Computed values

Crystal & Symmetry & Functional & Result \\
\hline
PtAu$_{2}$Zn$_{2}$ & Cmmm & DFT-r2SCAN & number of electrons in occupied 5d states per Pt atom 9.3; band center ε_5d − E$_{F}$ of occupied Pt states -3.53 eV; number of electrons in occupied 5d states per Au atom 9.8; band center ε_5d − E$_{F}$ of occupied Au states -4.70 eV; number of electrons in occupied 3d states per Zn atom 10; band center ε_3d − E$_{F}$ of occupied Zn states -7.67 eV \\
La3Fe & Cmcm & DFT-r2SCAN & number of electrons in occupied 5d states per La atom 2.4; band center ε_5d − E$_{F}$ of occupied La states -1.18 eV; number of electrons in occupied 4f states per La atom 0.1; band center ε_4f − E$_{F}$ of occupied La states -0.93 eV; number of electrons in occupied 3d states per Fe atom 6.7; band center ε_3d − E$_{F}$ of occupied Fe states -2.34 eV \\
BaPb4Zr2Ti3O15 & Pm & DFT-r2SCAN & number of electrons in occupied 4d states per Zr atom 1.8; barycentre of the filled part of the Zr 4d band referenced to the valence band edge E$_{v}$ -3.31 eV; number of electrons in occupied 3d states per Ti atom 2.0; barycentre of the filled part of the Ti 3d band referenced to the valence band edge E$_{v}$ -3.25 eV; number of electrons in occupied 2p states per O atom 4.9; barycentre of the filled part of the O 2p band referenced to the valence band edge E$_{v}$ -2.39 eV \\
UPt2Ge2 & P4/nmm & DFT-r2SCAN & number of electrons in occupied 6d states per U atom 2.5; band center ε_6d − E$_{F}$ of occupied U states -3.26 eV; number of electrons in occupied 5f states per U atom 3.0; band center ε_5f − E$_{F}$ of occupied U states -0.71 eV; number of electrons in occupied 5d states per Pt atom 8.9; band center ε_5d − E$_{F}$ of occupied Pt states -4.15 eV \\
CaYCu$_{2}$ & Amm2 & DFT-r2SCAN & number of electrons in occupied 4d states per Y atom 2.2; band center ε_4d − E$_{F}$ of occupied Y states -1.82 eV; number of electrons in occupied 3d states per Cu atom 9.8; band center ε_3d − E$_{F}$ of occupied Cu states -3.25 eV \\
Ti$_{5}$Ir$_{6}$Ga & Immm & DFT-r2SCAN & number of electrons in occupied 4p states per Ga atom 2.6; band center ε_4p − E$_{F}$ of occupied Ga states -4.39 eV \\
Cs$_{2}$PdHg$_{2}$H$_{4}$ & I4/mmm & DFT-r2SCAN & number of electrons in occupied 1s states per H atom 1.3; barycentre of the filled part of the H 1s band referenced to the valence band edge E$_{v}$ -3.60 eV \\
C12H14FeN4O6 & P-1 & r2SCAN+rVV10 & number of electrons in occupied 3d states per Fe atom 6.1; barycentre of the filled part of the Fe 3d band referenced to the valence band edge E$_{v}$ -3.38 eV; number of electrons in occupied 2p states per C atom 2.4; barycentre of the filled part of the C 2p band referenced to the valence band edge E$_{v}$ -6.72 eV; number of electrons in occupied 2p states per O atom 4.8; barycentre of the filled part of the O 2p band referenced to the valence band edge E$_{v}$ -5.49 eV \\
K2SrCr2O8 & R-3m & DFT-r2SCAN & number of electrons in occupied 3p states per K atom 6.0; barycentre of the filled part of the K 3p band referenced to the valence band edge E$_{v}$ -10.81 eV; number of electrons in occupied 3d states per Cr atom 3.9; barycentre of the filled part of the Cr 3d band referenced to the valence band edge E$_{v}$ -3.44 eV; number of electrons in occupied 2p states per O atom 4.8; barycentre of the filled part of the O 2p band referenced to the valence band edge E$_{v}$ -1.82 eV \\
Tutton's salt Cs$_{2}$Mn(SO$_{4}$)$_{2}$·6H$_{2}$O & - & r2SCAN+U & number of electrons in occupied 3p states per S atom 1.2; barycentre of the filled part of the S 3p band referenced to the valence band edge E$_{v}$ -6.84 eV; number of electrons in occupied 2p states per O atom 5.0; barycentre of the filled part of the O 2p band referenced to the valence band edge E$_{v}$ -4.24 eV \\
MgZnPbAs$_{2}$ & P3m1 & DFT-r2SCAN & number of electrons in occupied 3d states per Zn atom 10; barycentre of the filled part of the Zn 3d band referenced to the valence band edge E$_{v}$ -7.68 eV; number of electrons in occupied 6s states per Pb atom 1.9; barycentre of the filled part of the Pb 6s band referenced to the valence band edge E$_{v}$ -8.19 eV; number of electrons in occupied 6p states per Pb atom 1.7; number of electrons in occupied 4s states per As atom 1.8 \\
CrNiP$_{2}$ & Pmc2$_{1}$ & DFT-r2SCAN & number of electrons in occupied 3d states per Cr atom 5.3; band center ε_3d − E$_{F}$ of occupied Cr states -2.55 eV; number of electrons in occupied 3d states per Ni atom 8.8; band center ε_3d − E$_{F}$ of occupied Ni states -2.94 eV; number of electrons in occupied 3p states per P atom 3.6; band center ε_3p − E$_{F}$ of occupied P states -4.91 eV \\
cis-Pt(NH$_{3}$)$_{2}$Cl$_{2}$ & - & r2SCAN+rVV10 & number of electrons in occupied 3p states per Cl atom 5.5; barycentre of the filled part of the Cl 3p band referenced to the valence band edge E$_{v}$ -3.66 eV \\
YRhSbO & P4/nmm & DFT-r2SCAN & number of electrons in occupied 5p states per Sb atom 3.4; band center ε_5p − E$_{F}$ of occupied Sb states -4.07 eV; number of electrons in occupied 2p states per O atom 4.9; band center ε_2p − E$_{F}$ of occupied O states -5.24 eV \\
URuGa$_{5}$ & P4/mmm & DFT-r2SCAN & number of electrons in occupied 6d states per U atom 3.2; band center ε_6d − E$_{F}$ of occupied U states -3.11 eV; number of electrons in occupied 5f states per U atom 2.9; band center ε_5f − E$_{F}$ of occupied U states -0.58 eV; number of electrons in occupied 4d states per Ru atom 7.5; band center ε_4d − E$_{F}$ of occupied Ru states -2.30 eV \\
Ba$_{2}$Hg$_{3}$Pd$_{7}$O$_{14}$ & C2/m & DFT-r2SCAN & number of electrons in occupied 5p states per Ba atom 5.9; band center ε_5p − E$_{F}$ of occupied Ba states -12.01 eV; number of electrons in occupied 5d states per Hg atom 9.8; band center ε_5d − E$_{F}$ of occupied Hg states -7.11 eV; number of electrons in occupied 4d states per Pd atom 8.3; band center ε_4d − E$_{F}$ of occupied Pd states -3.79 eV \\